Calculated properties

We ran r2SCAN+rVV10 on the reaction SiH2(NEt2)2 → C8H21N2Si* + H* (by C-H scission; SiH2(NEt2)2 = bis(diethylamino)silane) at a full inhibitor layer of (dimethylamino)trimethylsilane (bound by SiMe3(NMe2) → SiC5H14N* + ½ H2; 2.0 per nm²) on clean Mo(110) surface (1.54 nm² periodic slab model) (remark: not checked against measurements; the inhibitors move aside, over an unknown barrier) and found that its energy of the transition state with respect to the separated reactants is 0.55 eV, its activation barrier from the adsorbed state is 1.14 eV, its ΔETS, inhibited minus uninhibited surface, each at its best site is 3.50 eV and its adsorbed-product state energy with respect to the isolated reactants is -0.75 eV.
When the reaction O-H* + Hf(MeCp)2Me2 → O-Hf(MeCp)2Me* + CH4 (Hf(MeCp)2Me2 = dimethylbis(methylcyclopentadienyl)hafnium) at a full inhibitor layer of aniline (bound by aniline + OH* → C6H6N* + H2O; 4.2 per nm²) on amorphous HfO₂ surface bearing 6.7 OH groups per nm² (1.19 nm² periodic slab model) is calculated with HSE06-D3(BJ)//r2SCAN+rVV10 (remark: not checked against measurements; from a constrained structure, not a true saddle; one patch of a glass that a learned potential made), the energy of the transition state with respect to the separated reactants is 4.44 eV and the ΔETS, inhibited minus uninhibited surface, each at its best site is 5.06 eV.
We ran optB88-vdW//r2SCAN+rVV10 on the reaction Ru(dmpd)2 → Ru(dmpd)* + dmpd* (Ru(dmpd)2 = bis(2,4-dimethylpentadienyl)ruthenium) on amorphous MoO₃ with an OH density of 4.1 nm⁻², as a model of native Mo oxide (1.46 nm² periodic slab model) (remark: r2SCAN+rVV10 missed its lab check on barriers; from a constrained structure, not a true saddle; one patch of a glass that a learned potential made) and found that its energy of the transition state with respect to the separated reactants is 0.51 eV.
We ran r2SCAN+rVV10 on the reaction [C2H3O2]* + HfCl4 → Cl* + [C2H3O2]HfCl3* at a full inhibitor layer of acetic acid (bound by AcOH → C2H3O2* + ½ H2; 7.2 per nm²) on clean Pt(111) surface (1.67 nm² periodic slab model) (remark: not checked against measurements; an inhibitor lifts off the surface, over an unknown barrier; an unconfirmed saddle; includes a rearrangement of the surface) and found that its energy of the transition state with respect to the separated reactants is -0.55 eV.
When the reaction O-H* + Hf(NMe2)4 → O-Hf(NMe2)3* + HNMe2 (Hf(NMe2)4 = tetrakis(dimethylamido)hafnium) at a full inhibitor layer of 2,2,6,6-tetramethyl-3,5-heptanedione (enol) (bound by Hthd + OH* → C11H19O2* + H2O; 1.4 per nm²), less one molecule per cell, on amorphous SiO2 with 4.1 OH per nm² (1.45 nm² cell) is calculated with rev-vdW-DF2//r2SCAN+rVV10 (remark: not checked against measurements; from a constrained structure, not a true saddle; one patch of a glass that a learned potential made; the slab has a lower form), the energy of the transition state with respect to the separated reactants is -0.84 eV and the activation barrier from the adsorbed state is 0.11 eV.
When the reaction Hf(NMe2)4 → C8H23HfN4* + H* (by C-H scission; Hf(NMe2)4 = tetrakis(dimethylamido)hafnium) at a full inhibitor layer of methanethiol (bound by MeSH → CH3S* + ½ H2; 6.3 per nm²) on clean Ru(0001) surface (1.57 nm² periodic slab model) is calculated with optB88-vdW//r2SCAN+rVV10 (remark: not checked against measurements), the energy of the transition state with respect to the separated reactants is 1.26 eV, the activation barrier from the adsorbed state is 2.11 eV, the ΔETS, inhibited minus uninhibited surface, each at its best site is 3.98 eV and the adsorbed-product state energy with respect to the isolated reactants is 0.56 eV.
We ran rev-vdW-DF2//r2SCAN+rVV10 on the reaction Mo(PhEt)2 → C16H19Mo* + H* (by C-H scission, on the surface's metal atoms; Mo(PhEt)2 = bis(ethylbenzene)molybdenum) at a full inhibitor layer of acetylacetone (enol) (bound by Hacac → C5H7O2* + ½ H2; 3.4 per nm²), less one molecule per cell, on pristine (100) surface of TiN (1.78 nm² periodic slab model) (remark: not checked against measurements; its electronic state is in doubt) and found that its energy of the transition state with respect to the separated reactants is 1.60 eV, its activation barrier from the adsorbed state is 2.22 eV and its ΔETS, inhibited minus uninhibited surface, each at its best site is 1.41 eV.
When the reaction AlEt3 → AlEt2* + Et* (AlEt3 = triethylaluminium) at a full inhibitor layer of (dimethylamino)trimethylsilane (bound by SiMe3(NMe2) → SiC5H14N* + ½ H2; 2.0 per nm²) on bare W(110) (1.48 nm² cell) is calculated with r2SCAN+rVV10 (remark: not checked against measurements; the top may be a constrained point on the way into the layer), the energy of the transition state with respect to the separated reactants is -0.11 eV and the ΔETS, inhibited minus uninhibited surface, each at its best site is 2.60 eV.
When the reaction Al-N + H2O → Al-OH + H-N of one molecule with one Al-N bond in Al₃O₃N (amorphous) (one typical bond, r(Al–N) = 1.82 Å, CN(attacked Al) = 2 O + 2 N, CN(leaving N) = 4 Al, θ at N = 106°, 115°, 127° relative to the bond) is calculated with r2SCAN on r2SCAN+rVV10 geometries (remark: barely checked against measurements; a learned potential made the glass; other bonds change too; probably about 0.2 eV too low, to judge by coupled cluster on molecules; the search is unsure in glasses with a metal; the attacked bond doesn't fully break), the reaction barrier measured from the free molecule and the empty glass is 2.05 eV.
When the reaction Ta-O + NH3 → Ta-NH2 + H-O of one molecule with one Ta-O bond in Ta₂O₅ (amorphous) (at a typical 2.13 Å bond making Ta–O–Ta angles of 98° and 147°, target Ta bonded to 6 O, leaving O to 3 Ta) is calculated with PBE0-D3(BJ) on r2SCAN+rVV10 geometries (remark: barely checked against measurements; a learned potential made the glass; probably about 0.2 eV too low, to judge by coupled cluster on molecules; the search is unsure in glasses with a metal; the attacked bond doesn't fully break), the reaction barrier measured from the free molecule and the empty glass is 1.50 eV and the barrier to reaction from the molecule's energetically most favourable state beside the bond is 1.51 eV.
We ran rev-vdW-DF2//r2SCAN+rVV10 on the reaction CoCp2 → C10H9Co* + H* (by C-H scission; CoCp2 = bis(cyclopentadienyl)cobalt) at a full inhibitor layer of aniline (bound by aniline → C6H6N* + ½ H2; 2.0 per nm²) on clean Co(0001) surface (1.47 nm² periodic slab model) (remark: not checked against measurements; an unconfirmed saddle; the inhibitors move aside, over an unknown barrier) and found that its energy of the transition state with respect to the separated reactants is 0.01 eV and its ΔETS, inhibited minus uninhibited surface, each at its best site is 1.06 eV.
When the reaction O-H* + Ru(EtCp)2 → O-Ru(EtCp)* + EtCpH (Ru(EtCp)2 = bis(ethylcyclopentadienyl)ruthenium) at a full inhibitor layer of acetylacetone (enol) (bound by Hacac + OH* → C5H7O2* + H2O; 2.0 per nm²) on amorphous TiO₂ surface bearing 4.1 OH groups per nm² (1.46 nm² periodic slab model) is calculated with optB88-vdW//r2SCAN+rVV10 (remark: not checked against measurements; from a constrained structure, not a true saddle; one patch of a glass that a learned potential made), the energy of the transition state with respect to the separated reactants is 1.41 eV, the activation barrier from the adsorbed state is 2.84 eV and the ΔETS, inhibited minus uninhibited surface, each at its best site is 1.38 eV.
When the reaction Hf-O + NH3 → Hf-NH2 + H-O of one molecule with one Hf-O bond in amorphous HfSiO4 (at one 2.07 Å bond picked as typical, with the attacked Hf bonded to 6 O, and the leaving O to 1 Si and 2 Hf at angles of 100° and 141° to the bond) is calculated with PBE0-D3(BJ) on r2SCAN+rVV10 geometries (remark: barely checked against measurements; a learned potential made the glass; probably about 0.2 eV too low, to judge by coupled cluster on molecules; the search is unsure in glasses with a metal; the attacked bond doesn't fully break), the reaction barrier measured from the free molecule and the empty glass is 1.38 eV and the barrier to reaction from the molecule's energetically most favourable state beside the bond is 1.77 eV.
We ran ωB97M-V//r2SCAN+rVV10 on the reaction N-H* + Hf(NMe2)4 → N-Hf(NMe2)3* + HNMe2 (Hf(NMe2)4 = tetrakis(dimethylamido)hafnium) at a full inhibitor layer of bis(dimethylamino)dimethylsilane (bound by SiMe2(NMe2)2 + H* → SiC4H12N* + C2H7N; 2.0 per nm²) on β-Si₃N₄(0001) surface terminated with 6.0 OH nm⁻² and 6.0 NH nm⁻² (1.50 nm² periodic slab model) (remark: not checked against measurements; a surface atom is drawn up, over an unknown barrier; from a constrained structure, not a true saddle; other bonds change too; the slab has a lower form) and found that its energy of the transition state with respect to the separated reactants is 4.33 eV, its activation barrier from the adsorbed state is 4.97 eV and its ΔETS, inhibited minus uninhibited surface, each at its best site is 4.73 eV.
We ran r2SCAN on r2SCAN+rVV10 geometries on the reaction Zr-O + H2O → Zr-OH + H-O of one molecule with one Zr-O bond in ZrO₂ (amorphous) (at a typical 2.05 Å bond making Zr–O–Zr angles of 99° and 125°, target Zr bonded to 6 O, leaving O to 3 Zr) (remark: barely checked against measurements; a learned potential made the glass; other bonds change too; probably about 0.2 eV too low, to judge by coupled cluster on molecules; the search is unsure in glasses with a metal; the attacked bond doesn't fully break) and found that its reaction barrier measured from the free molecule and the empty glass is 2.06 eV.
We ran optB88-vdW//r2SCAN+rVV10 on the reaction Ru(EtCp)2 → Ru(EtCp)* + EtCp* (Ru(EtCp)2 = bis(ethylcyclopentadienyl)ruthenium) at a full inhibitor layer of acetic acid (bound by AcOH → C2H3O2* + ½ H2; 6.7 per nm²), less one molecule per cell, on clean Cu(111) surface (1.48 nm² periodic slab model) (remark: not checked against measurements; an unconfirmed saddle; the inhibitors move aside, over an unknown barrier) and found that its energy of the transition state with respect to the separated reactants is 2.71 eV, its activation barrier from the adsorbed state is 3.59 eV and its ΔETS, inhibited minus uninhibited surface, each at its best site is 2.94 eV.
When the reaction Ru(tmm)(CO)3 → Ru(tmm)(CO)2* + CO (Ru(tmm)(CO)3 = tricarbonyl(trimethylenemethane)ruthenium) at a full inhibitor layer of aniline (bound by aniline + OH* → C6H6N* + H2O; 3.8 per nm²) on amorphous RuO₂ film on Ru(0001) bearing 3.8 OH/nm² (model of the native oxide on Ru) (1.57 nm² periodic slab model) is calculated with optB88-vdW//r2SCAN+rVV10 (remark: not checked against measurements; from a constrained structure, not a true saddle; its electronic state is in doubt; one patch of a glass that a learned potential made), the energy of the transition state with respect to the separated reactants is 3.40 eV, the activation barrier from the adsorbed state is 4.06 eV and the ΔETS, inhibited minus uninhibited surface, each at its best site is 3.11 eV.
We ran r2SCAN+rVV10 on the reaction Ru(tmm)(CO)3 → Ru(tmm)(CO)2* + CO* (Ru(tmm)(CO)3 = tricarbonyl(trimethylenemethane)ruthenium) at a full inhibitor layer of aniline (bound by aniline → C6H6N* + H*; 4.5 per nm²), less one molecule per cell, on clean TiSi₂(001) with the C54 structure (1.57 nm² periodic slab model) (remark: not checked against measurements; a spectator ligand has slipped on or left its metal; from a constrained structure, not a true saddle; other bonds change too; the inhibitors move aside, over an unknown barrier; the slab has a lower form; the top may be a constrained point on the way into the layer) and found that its energy of the transition state with respect to the separated reactants is 0.58 eV, its activation barrier from the adsorbed state is 1.21 eV and its ΔETS, inhibited minus uninhibited surface, each at its best site is 2.97 eV.
When the reaction [C5H7O2]* + Hf(NMe2)4 → NMe2* + [C5H7O2]Hf(NMe2)3* (Hf(NMe2)4 = tetrakis(dimethylamido)hafnium) at a full inhibitor layer of acetylacetone (enol) (bound by Hacac + OH* → C5H7O2* + H2O; 2.8 per nm²) on wurtzite CoO(0001) with 5.7 bridging OH per nm² (a model of cobalt's native oxide) (1.40 nm² cell) is calculated with r2SCAN+rVV10 (remark: not checked against measurements; a higher saddle may lie on the way; an unconfirmed saddle; other bonds change too), the energy of the transition state with respect to the separated reactants is 2.34 eV and the activation barrier from the adsorbed state is 3.10 eV.
When the etch step (*Si)SiBr3 + Br(g) → *Si• + SiBr4(g) (Br• breaking the last Si-Si back bond) on Si(111), with one H on each top Si atom (1.15 nm² cell) is calculated with HSE06-D3(BJ)//r2SCAN+rVV10 (remark: this method missed its lab check on barriers; a barrierless path may exist; its electronic state is in doubt; semilocal DFT tends to lower or remove radicals' barriers; without the halogen atom's spin-orbit coupling), the ETS − E_separated reactants is 0.30 eV.
When the reaction [CHO2]* + Mo(CO)6 → [CHO2]Mo(CO)5* + CO at a full inhibitor layer of HCOOH (bound by HCOOH + OH* → CHO2* + H2O; 4.5 per nm²), less one molecule per cell, on amorphous Al2O3 with 7.2 OH per nm² (1.11 nm² cell) is calculated with rev-vdW-DF2//r2SCAN+rVV10 (remark: not checked against measurements; an unconfirmed saddle; one patch of a glass that a learned potential made; the slab has a lower form), the energy of the transition state with respect to the separated reactants is 0.85 eV and the activation barrier from the adsorbed state is 1.33 eV.
We ran r2SCAN on r2SCAN+rVV10 geometries on the reaction P=O + H2O → P(OH)-OH of one molecule with one P=O bond in phosphosilicate glass with one P to eight Si (modelled as Si32P4O74) (at one 1.45 Å bond picked for a low transition state, with the attacked P bonded to 4 O, and the double bond's O to 1 P) (remark: barely checked against measurements; the glass is a bond-switching model; probably about 0.2 eV too low, to judge by coupled cluster on molecules) and found that its reaction barrier measured from the free molecule and the empty glass is 0.90 eV and its barrier to reaction from the molecule's energetically most favourable state beside the bond is 1.28 eV.